Simulation summary

crystal  space group  theory  hole mass (harmonic mean over directions) [m_e]
MgHgCd3S5  R3m, #160  LDA  0.225